| Compound | Space group | Case | Method | Remark | Electronic density of states near the Fermi level (within about 0.2 eV) [states/eV per atom] |
|---|---|---|---|---|---|
| RhCu5 intermetallic | Cmmm, no. 65 | (100) surface, film 5.5 angstroms in thickness | r2SCAN | - | 0.740 |
| ThPt2 intermetallic | I4/mmm, no. 139 | (001) surface, film 14.3 angstroms in thickness | PBEsol | - | 0.332 |
| SrRhSn intermetallic | P4/nmm, no. 129 | (100) surface, film 6.7 angstroms in thickness | HSEsol | - | 0.447 |
| Ru2CuAl3 intermetallic | Cmmm, no. 65 | (010) surface, film 18.7 angstroms in thickness | r2SCAN | - | 0.333 |
| BaBi3 | Pm-3m | (111) surface, 8.8 Å film | r2SCAN | doubtful | 0.574 |
| BaAu2InSn | I-4m2 | (100) surface, 4.6 Å film | r2SCAN | doubtful | 0.584 |
| Y3Ag2Al intermetallic | P-3m1, no. 164 | - | TM | - | 0.800 |
| YRh2Zn2 intermetallic | P4/mbm, no. 127 | (100) surface, film 10.8 angstroms in thickness | PBEsol | - | 0.484 |
| Ti2Co2Cu intermetallic | P4/mbm, no. 127 | (100) surface, film 13.3 angstroms in thickness | vdW-DF3-opt1 | - | 0.888 |
| WMoIrAg intermetallic | - | film with its surfaces parallel to the (001) planes, roughly 10 angstroms thick, using the ordered phase's crystallographic axes | LDA | - | 1.027 |
| WReS3Se | Cm, no. 8 | 2D sheet, 2 layers thick | LDA | - | 0.493 |
| ScAuAg intermetallic | P4/nmm, no. 129 | (100) surface, film 7.0 angstroms in thickness | mTASK | - | 0.425 |